Simulation summary

Formula  Space group  Functional  Remark  Result
NbPt4  I4/m, tetragonal  HSE06 hybrid DFT  -  E_f -0.64 eV atom⁻¹
Ge2TeS2Se  Cm, monoclinic  r²SCAN+D3(BJ)  doubtful  directionally averaged hole effective mass (harmonic mean) 1.491 mₑ